Q: What does r2SCAN+U give for Ba2CuMoO6 [Cmc21]?
A: The computed minimum direct band gap is 2.13 eV.

Q: What does r2SCAN+U give for Mg3MnO4 [Pm-3m]?
A: The average volume per atom is 10 Å^3/atom.

Q: What does r²SCAN give for Ba4Pb3Ti4Nb4O24 [P-43m]?
A: The magnetic moment is 0.0 μ_B/atom.

Task: estimate the r2SCAN+DMFT at 600 K result for NiInO3 [P6_3/mmc] (double counting: following, bands: r2scan, kelvin: 600) (remark: with mostly assumed scattering).
Answer: paramagnetic DMFT electronic thermal conductivity at 600 K 5.7 W/mK